Calculated properties

- Gd,Ge-codoped m-ZrO2 (P21/c), 12.5% Gd and 6.25% Ge per cation site, compensating V_O on 3.12% of O sites, fully relaxed, single Zr26Gd4Ge2O62 SQS: HSE06 on r2SCAN+rVV10 geometries (remark: not checked against measurements; the polar phase is strongly distorted; 4f levels left out) HOMO offset relative to the polar orthorhombic Pca2_1 phase, with levels aligned at the anions -0.08 eV, conduction band minimum relative to that of the polar Pca21 phase (aligned at the anions) -0.40 eV
- tetragonal ZrO2 in P42/nmc with Ce on 6.25% of cation sites, dopants filling adjacent cation planes in sequence, normal to b of the polar phase, variable-cell relaxation to zero stress, Zr30Ce2O64 supercell: HSE06 on r2SCAN+rVV10 geometries (remark: not checked against measurements) HOMO offset relative to the polar orthorhombic Pca2_1 phase, with levels aligned at the anions -0.16 eV, conduction band minimum relative to that of the polar Pca21 phase (aligned at the anions) 0.10 eV
- non-polar orthorhombic HfO2 (space group Pbcn) with substitutional tantalum at 12.5% of cation sites and charge-compensating vacancies at 3.12% of cation sites, fully relaxed, single Hf27Ta4O64 SQS: HSE06 on r2SCAN+rVV10 geometries (remark: not checked against measurements) HOMO offset relative to the polar orthorhombic Pca2_1 phase, with levels aligned at the anions -0.24 eV, conduction band minimum relative to that of the polar Pca21 phase (aligned at the anions) 0.32 eV
- Be-doped tetragonal (P42/nmc) ZrO2 with Be on 6.25% of cation sites and compensating vacancies on 3.12% of O sites, fully relaxed, single Zr30Be2O62 SQS: HSE06 on r2SCAN+rVV10 geometries (remark: not checked against measurements) HOMO offset relative to the polar orthorhombic Pca2_1 phase, with levels aligned at the anions -0.07 eV, conduction band minimum relative to that of the polar Pca21 phase (aligned at the anions) 0.38 eV